With r2SCAN, we obtain for half-Heusler ZrCoBi an atomic volume of 19.7 Å³ per atom.

Calculations on trigonal GaAl2PAs2 in P3m1 (+1% uniaxial deformation along [0001]) with HSE06@PBE yield a theoretical Eg (direct) of 2.161 eV.